Calculated properties

Q: What does GGA-PBE give for Cs2PtHg (P-3m1)?
A: The net magnetic moment μ is 0.0 μB per atom.

Q: What does r²SCAN give for CdI2-type titanium dichloride (P-3m1)?
A: The net magnetic moment μ is 0.0 μB per atom.